DFT results

Formula, Symmetry, Theory, Volume per atom [Å^3/atom]
Co2 Mo1 Ti1, I4/mmm, MACE-MPA-0 (machine-learned potential), 13.1